With PET-OMAD-S (machine-learned potential), we obtain for AuPdAgMg in Pmmm, orthorhombic a polycrystalline shear modulus in the Voigt-Reuss-Hill approximation of 54.35 GPa, a Hill Young's modulus E_H of 141.9 GPa, a Hill-averaged Poisson ratio of 0.305, a longitudinal sound velocity v_l (polycrystalline) of 4.141 km s⁻¹, a speed of sound (shear waves, polycrystal) of 2.192 km s⁻¹ and a Debye temperature from elastic constants of 289.6 K.

With MACE-MPA-0 (machine-learned potential), we obtain for RuCoSrGe2 in I-4m2, tetragonal a polycrystalline shear modulus in the Voigt-Reuss-Hill approximation of 45.02 GPa, a Hill Young's modulus E_H of 113.0 GPa, a C11 of 142.7 GPa, a C12 of 48.57 GPa, a C13 of 53.85 GPa and a C33 of 101.1 GPa.

Calculations on Li2MoOF5 in Cm with GGA-PBEsol yield a polycrystalline shear modulus in the Voigt-Reuss-Hill approximation of 34.97 GPa, a Hill Young's modulus E_H of 87.11 GPa, a maximum local spin moment of 0.510 μB, a Hill-averaged Poisson ratio of 0.245, a longitudinal sound velocity v_l (polycrystalline) of 5.204 km s⁻¹ and a speed of sound (shear waves, polycrystal) of 3.022 km s⁻¹.

With PET-OMat-S (machine-learned potential), we obtain for InGa2SbAs2 in Cm a polycrystalline shear modulus in the Voigt-Reuss-Hill approximation of 29.49 GPa, a Hill Young's modulus E_H of 73.89 GPa, a Hill-averaged Poisson ratio of 0.253, a Vickers hardness (empirical model) of 4.453 GPa, a longitudinal sound velocity v_l (polycrystalline) of 4.118 km s⁻¹ and a speed of sound (shear waves, polycrystal) of 2.368 km s⁻¹.